Computed values

Q: What does r²SCAN give for La3Rh2CuIn3 (P-62m)?
A: The mean Bader basin volume V_Bader of La is 22.3 Å^3, the mean Bader basin volume V_Bader of Rh is 25.5 Å^3, the mean Bader basin volume V_Bader of Cu is 18.3 Å^3 and the mean Bader basin volume V_Bader of In is 24.0 Å^3.

Q: What does r²SCAN give for Dy3NSe3 (Pnma)?
A: The mean Bader basin volume V_Bader of Dy is 16.2 Å^3, the mean Bader basin volume V_Bader of N is 15.9 Å^3 and the mean Bader basin volume V_Bader of Se is 32.4 Å^3.

Task: estimate the r²SCAN result for intermetallic Ca2Cu5Zn12 (R-3m).
Answer: mean Bader basin volume V_Bader of Ca 13.7 Å^3, mean Bader basin volume V_Bader of Cu 13.9 Å^3 and mean Bader basin volume V_Bader of Zn 15.7 Å^3

Task: estimate the r²SCAN result for AgIn(HPO4)2 (P21/c).
Answer: mean Bader basin volume V_Bader of Ag 20.9 Å^3, mean Bader basin volume V_Bader of In 11.4 Å^3, mean Bader basin volume V_Bader of H 1.4 Å^3, mean Bader basin volume V_Bader of P 2.8 Å^3 and mean Bader basin volume V_Bader of O 15.0 Å^3

Q: What does r²SCAN give for intermetallic Nb2CuIn (P4/mmm)?
A: The mean Bader basin volume V_Bader of Nb is 16.7 Å^3, the mean Bader basin volume V_Bader of Cu is 15.6 Å^3 and the mean Bader basin volume V_Bader of In is 19.4 Å^3.

Task: estimate the r2SCAN+rVV10 result for C12H14O5S (P-1).
Answer: mean Bader basin volume V_Bader of C 8.8 Å^3, mean Bader basin volume V_Bader of H 6.2 Å^3, mean Bader basin volume V_Bader of O 16.7 Å^3 and mean Bader basin volume V_Bader of S 5.3 Å^3

Task: estimate the r2SCAN+U result for magnesium nickel manganese oxide (Mg30NiMnO32) (P4/mmm).
Answer: mean Bader basin volume V_Bader of Mg 4.5 Å^3, mean Bader basin volume V_Bader of Ni 8.7 Å^3, mean Bader basin volume V_Bader of Mn 9.0 Å^3 and mean Bader basin volume V_Bader of O 14.0 Å^3

Q: What does r²SCAN give for Y3Ag4AsS8 (R-3m)?
A: The mean Bader basin volume V_Bader of Ag is 18.9 Å^3, the mean Bader basin volume V_Bader of Y is 14.2 Å^3, the mean Bader basin volume V_Bader of As is 16.3 Å^3 and the mean Bader basin volume V_Bader of S is 25.0 Å^3.